Simulation summary

With BEEF-vdW, we obtain for CrSnO₄(100) in I4̄m2 (film thickness 7.6 Å) an ionization potential (IP) of 5.75 eV.

Calculations on Sr₂MgSb₂(010) in Cmc2₁ (film thickness 8.8 Å) with r2SCAN yield a γ_surf of 0.65 J/m2.

With r2SCAN, we obtain for Fe₄CoPt in P2/m a D(E) averaged from about 0.4 eV below to about 0.4 eV above EF of 0.596 states/eV per atom, a spin polarisation in the vicinity of the Fermi level of -56.07 % and a max. atomic spin moment ms of 2.980 μB.

With TASK, we obtain for KGdTe₂ in R3̄m a max. atomic spin moment ms of 6.785 μB.